A magnesium-for-indium substitution adjacent to a phosphorus vacancy in zincblende InP (F-43m) (charge +1, spin 1/2, about C3v symmetry, nucleus: P with 4 In at 2.55 to 2.56 Å, 6.31 Å from the atom with the most spin, mean of 6 alike) was studied in HSE (remark: this charge is never the stable one; the isotropic part lacks core polarization), where its smallest-magnitude principal value of the ³¹P hyperfine tensor equals 12.3 MHz, its middle principal phosphorus-31 HFC value by magnitude equals 12.7 MHz and its largest-magnitude eigenvalue of A(³¹P) equals 16.1 MHz. A sulfur-for-phosphorus substitution adjacent to a sulfur-for-phosphorus substitution in zincblende GaP (charge +1, spin 1/2, about C2v symmetry, nucleus: P with 4 Ga at 2.35 to 2.39 Å, 2.39 Å from the atom with the most spin, mean of 2 alike) was studied in HSE (remark: this charge is never the stable one; the isotropic part lacks core polarization), where its smallest-magnitude principal value of the ³¹P hyperfine tensor equals 118 MHz, its middle principal phosphorus-31 HFC value by magnitude equals 120 MHz and its largest-magnitude eigenvalue of A(³¹P) equals 173 MHz.